Calculated properties

thermal ALD of Rh on the Rh(211) surface from alternating pulses of [RhCl(PF₃)₂]2 and B₂H₆ (doses: 10 Pa for 2 s then 100 Pa for 10 s, with 5 s purges) was studied in a mean-field microkinetic model on r2SCAN+rVV10//rev-vdW-DF2 (worse than guessing on published processes) (remark: this model missed its lab check; every site acts as a step edge in the model; saturation is unsure, as dense layers rebuild the surface; the slab's lower magnetic state isn't used; unlimited, CVD-like growth from an endless supply of gas, with solid Rh2P favoured; growth counts as unlimited only by its amount, and may be saturated), where its net Rh atom uptake per ALD cycle at 200 °C equals 47 atoms/nm².